Calculated properties

gaseous Si(O)(OSiH3)3 by ωB97M-V//ωB97X-D3(BJ) => multiplicity of the electronic ground state 2
gaseous LuH, name: lutetium monohydride by ωB97M-V//ωB97X-D3(BJ) => 2S+1 (ground state) 1
gaseous CoCp(NH3), name: ammine(cyclopentadienyl)cobalt by ωB97M-V//ωB97X-D3(BJ) => 2S+1 (ground state) 3
gaseous PtCl⁻, anion of: platinum monochloride by ωB97M-V//ωB97X-D3(BJ) => 2S+1 (ground state) 1
gaseous W(OEt)5 by ωB97M-V//PBE0-D3(BJ) => ground-state 2S+1 2
gaseous BCl(NMe2)⁺, cation of: chloro(dimethylamido)boron by ωB97M-V//ωB97X-D3(BJ) => 2S+1 (ground state) 1
gaseous AsH2⁺, cation of: arsenic dihydride by ωB97M-V//ωB97X-D3(BJ) => 2S+1 (ground state) 1
gaseous GaMe(OMe)⁻, anion of: methoxo(methyl)gallium by ωB97M-V//ωB97X-D3(BJ) => 2S+1 (ground state) 1
gaseous La(iPr-fmd)2⁺, cation of: bis(N,N'-diisopropylformamidinato)lanthanum by ωB97M-V//ωB97X-D3(BJ) => 2S+1 (ground state) 1
gaseous Al(iPr)2⁺, cation of: diisopropylaluminium by ωB97M-V//ωB97X-D3(BJ) => 2S+1 (ground state) 1
gaseous Si(OH)⁻, anion of: hydroxosilicon by ωB97M-V//ωB97X-D3(BJ) => 2S+1 (ground state) 3
gaseous NbCl⁻, anion of: niobium monochloride by ωB97M-V//ωB97X-D3(BJ) (remark: a ground state's spin is unsure) => 2S+1 (ground state) 6
gaseous IrHF2⁻, anion of: difluorohydridoiridium by ωB97M-V//ωB97X-D3(BJ) => 2S+1 (ground state) 2
gaseous TaI2 by ωB97M-V//PBE0-D3(BJ) (remark: a ground state's spin is unsure) => ground-state 2S+1 4
gaseous SiMe(NC4H8), name: methyl(pyrrolidino)silicon by ωB97M-V//ωB97X-D3(BJ) => 2S+1 (ground state) 1
gaseous BMeEt⁻, anion of: ethyl(methyl)boron by ωB97M-V//ωB97X-D3(BJ) => 2S+1 (ground state) 1
gaseous WCp(CO)2(NO) by ωB97M-V//PBE0-D3(BJ) => ground-state 2S+1 1
gaseous OsH, name: osmium monohydride by ωB97M-V//ωB97X-D3(BJ) => 2S+1 (ground state) 4
gaseous Mo(SiCl(OSiH3)2)Cl4 by ωB97M-V//ωB97X-D3(BJ) => multiplicity of the electronic ground state 2
gaseous FeH(CO)2⁻, anion of: dicarbonylhydridoiron by ωB97M-V//ωB97X-D3(BJ) (remark: spin-contaminated) => 2S+1 (ground state) 3
gaseous Fe(PF3)3⁻, anion of: tris(trifluorophosphine)iron by ωB97M-V//ωB97X-D3(BJ) (remark: a ground state's spin is unsure) => 2S+1 (ground state) 4
gaseous SO2Br⁺, rearranged, cation of: bromodioxosulfur by ωB97M-V//ωB97X-D3(BJ) => 2S+1 (ground state) 1
gaseous AlI by ωB97M-V//PBE0-D3(BJ) => ground-state 2S+1 1
gaseous Ti(SH)2, name: bis(sulfanyl)titanium by ωB97M-V//ωB97X-D3(BJ) => 2S+1 (ground state) 3